Computed values

| Compound | Symmetry | Functional | Remark | Formation energy [eV/atom] |
|---|---|---|---|---|
| PtTa₂Te₅Se | Cm, monoclinic | OFR2 | doubtful: it includes the strain energy of another functional's geometry | -0.4 |